Simulation summary

Compound & Symmetry & Case & Method & Isotropic part of the surface stress tensor (positive for tension) [N/m] \\
\hline
δ-HfN & - & (110) surface plane, HfN-terminated, with HfN beneath & r²SCAN & 2.9 \\
VTc & Pm-3m & (110) surface, ending in VTc over VTc & r²SCAN & 2.7 \\
PbPo & Fm-3m & (111) surface, ending in half a plane of Pb over Po & r2SCAN+rVV10 & 0.4 \\
Ba3FeIr2O9 & P63/mmc & (0001) surface plane, terminated by half a layer of Fe, with 3 O beneath & r²SCAN & -0.8 \\
antiperovskite Co3InN & - & (111) surface plane, terminated by half a layer of N, with Co3In beneath & r²SCAN & 1.7 \\
Nb4CoSi & P4/mcc & (001) surface, ending in half a plane of CoSi over 4 Nb & r²SCAN & 2.0 \\
A15 Mo3Ga & - & (110) surface plane, terminated by half a layer of Ga, with Mo beneath & r²SCAN & 3.5 \\
YFe2B2 & I4/mmm & (101) surface plane, B-terminated, with Fe beneath & r²SCAN & 0.5 \\
Ti6Pt7Al16 & Fm-3m & (100) surface, ending in half a plane of Pt over Ti & r²SCAN & 1.7 \\
Ti2NbP & Cmcm & (130) surface, ending in P over Nb & r²SCAN & 2.9 \\
YRu2Ge2 & I4/mmm & (101) surface plane, terminated by half a layer of Y, with Ru beneath & r²SCAN & 0.4 \\
YRhSi & Pnma & (101) surface plane, Y2Si-terminated, with Rh beneath & r²SCAN & 1.4 \\
Ag2PdF6 & P42/mnm & (110) surface plane, F-terminated, with 2 F beneath & r²SCAN & 0.7 \\
HoHg3 & P63/mmc & (10-11) surface plane, terminated by 2 Hg, with HoHg beneath & r²SCAN & 1.6 \\
Pd2As & Cmc21 & (010) surface plane, As-terminated, with Pd and Pd beneath & r²SCAN & -0.1 \\
La2Al2I & P63/mmc & (10-11) surface, ending in La over Al & r2SCAN+rVV10 & 0.7 \\
AgBi2F12 & P-1 & (101) surface, ending in F over F and F & r2SCAN+rVV10 & 0.2 \\
Zr9Co7In14 & Fm-3m & (100) surface, ending in half a plane of In over Co & r²SCAN & 1.8 \\
Li3Ba2TaN4 & C2/c & (10-1) surface plane, Ba-terminated, with N beneath & r²SCAN & 2.0 \\
Hf2Ta2C3 & C2/m & (201) surface, ending in Hf over C & r²SCAN & 3.4 \\
CsCl-type DyMg & - & (110) surface plane, DyMg-terminated, with DyMg beneath & r²SCAN & 0.3 \\
Y3Ag4Sn4 & Immm & (100) surface plane, Y3Ag4Sn4-terminated, with Y3Ag4Sn4 beneath & r²SCAN & 1.1 \\
LaNi2Si & R-3m & (10-11) surface plane, terminated by half a layer of Si, with Ni beneath & r²SCAN & 0.9 \\
Cu7Ge & Fm-3m & (110) surface, ending in half a plane of Cu over Cu3Ge & r²SCAN & 1.8 \\